formula	symmetry	method	result	measured
Mg₃Sb₂	P-3m1, trigonal	r2SCAN+rVV10, averaged at 300 K	⟨mh*⟩ 0.28 mₑ	hole mass 0.57 m_e (hexagonal, density-of-states)
LiMgN	F-43m	r2SCAN, averaged at 300 K	⟨mh*⟩ 1.50 mₑ	-
LiBiTe2	P-3m1	r2SCAN, averaged at 300 K	⟨mh*⟩ 0.47 mₑ	-
GaAc₃O₆	P2₁/c, monoclinic	r2SCAN, averaged at 300 K	⟨mh*⟩ 2.94 mₑ	-
ZnCN₂	R3m, rhombohedral	a calculation of effective masses (r2SCAN on HSE06's structure, without spin-orbit coupling)	⟨mh*⟩ 1.29 mₑ; m*_DOS,e 0.58 mₑ; minimum directional electron effective mass 0.46 mₑ; effective electron mass mn* in the direction of largest mass 0.97 mₑ; vertical energy gap from the conduction band edge to the next band up 4.84 eV; hole density-of-states effective mass 2.49 mₑ	-
ReSeS	F-43m	r2SCAN+rVV10, averaged at 300 K	⟨mh*⟩ 0.61 mₑ	-
Zr₃I₂Br₄	Cm, monoclinic	r2SCAN, averaged at 300 K	⟨mh*⟩ 0.68 mₑ	-
Tl₂TeO₃	P-3m1, trigonal	r2SCAN, averaged at 300 K	⟨mh*⟩ 2.29 mₑ	-
CaSr₂H₆	P-3m1, trigonal	r2SCAN+rVV10, averaged at 300 K	⟨mh*⟩ 0.36 mₑ	-
TlBiS2	R3m	r2SCAN+rVV10, averaged at 300 K	⟨mh*⟩ 0.31 mₑ	-
SnCrO₂F	P4mm, tetragonal	r2SCAN+rVV10, averaged at 300 K	⟨mh*⟩ 1.19 mₑ	-
wolframite InTaO4	P2/c	a calculation of effective masses (r2SCAN on HSE06's structure, without spin-orbit coupling)	⟨mh*⟩ 2.92 mₑ; m*_DOS,e 1.90 mₑ; minimum directional electron effective mass 0.73 mₑ; effective electron mass mn* in the direction of largest mass 2.20 mₑ; vertical energy gap from the conduction band edge to the next band up 0.54 eV; hole density-of-states effective mass 4.31 mₑ	-
YSeBr	Pmmn	r2SCAN+rVV10, averaged at 300 K	⟨mh*⟩ 0.82 mₑ	-
B8 BaO	-	a calculation of effective masses (r2SCAN on HSE06's structure, without spin-orbit coupling)	⟨mh*⟩ 1.665 mₑ; m*_DOS,e 0.581 mₑ; minimum directional electron effective mass 0.379 mₑ; effective electron mass mn* in the direction of largest mass 0.688 mₑ; vertical energy gap from the conduction band edge to the next band up 1.85 eV; hole density-of-states effective mass 2.578 mₑ	BaO (phase not stated): electron mass 0.59 m_e (600 K, Hall mobility)
Sc2TeO6	P-31m	a calculation of effective masses (r2SCAN on HSE06's structure, without spin-orbit coupling)	⟨mh*⟩ 1.41 mₑ; m*_DOS,e 1.623 mₑ; minimum directional electron effective mass 0.953 mₑ; effective electron mass mn* in the direction of largest mass 1.183 mₑ; vertical energy gap from the conduction band edge to the next band up 2.26 eV; hole density-of-states effective mass 1.807 mₑ	-
AgCuNa₄As₂	Pmma, orthorhombic	r2SCAN+rVV10, averaged at 300 K	⟨mh*⟩ 0.37 mₑ	-
NbTlO₃	C2/c, monoclinic	r2SCAN, averaged at 300 K	⟨mh*⟩ 1.43 mₑ	-
CaCN₂	R-3m, rhombohedral	r2SCAN+rVV10, averaged at 300 K	⟨mh*⟩ 1.03 mₑ	-
MnBiTe₂I	R3m, rhombohedral	r2SCAN+rVV10, averaged at 300 K	⟨mh*⟩ 1.27 mₑ	-
Li₂GeO₃	Cmc2₁, orthorhombic	r2SCAN, averaged at 300 K	⟨mh*⟩ 3.84 mₑ	-
Sn2GeS4	Cc	r2SCAN, averaged at 300 K	⟨mh*⟩ 1.20 mₑ	-
Cd₇Te₆Br₂	P-4m2, tetragonal	r2SCAN+rVV10, averaged at 300 K	⟨mh*⟩ 0.75 mₑ	-
Lu₂O₂IBr	R-3m, rhombohedral	r2SCAN, averaged at 300 K	⟨mh*⟩ 0.93 mₑ	-
UHg₂O₄	P2/m, monoclinic	r2SCAN+rVV10, averaged at 300 K	⟨mh*⟩ 1.06 mₑ	-